DFT results

r2SCAN+rVV10 gives NH₂ adsorbate on a clean TaC(100) substrate (coverage 0.78 per nm², intact) a shortest bond from adsorbate N to surface Ta of 2.00 Å and a largest change in N-H bond length on adsorption of -0.017 Å.